Q: What does r2SCAN give for PaH2 (I4/mmm)?
A: The formation energy is -0.30 eV/atom.

Task: estimate the r²SCAN+rVV10 result for PbBi2S4 (Imma).
Answer: formation energy -0.47 eV/atom

Task: estimate the HSE06 result for CdSbS2Cl (Pnma).
Answer: formation energy -0.65 eV/atom

Q: What does r2SCAN give for LiBaAlF6 (F-43m)?
A: The formation energy is -3.84 eV/atom.